* NiVF4 in I4/mmm: r²SCAN+U density 4.33 g/cm³, energy above competing phases 257 meV/atom
* SbS2F6 in C2: HSE calculated least direct gap 3.41 eV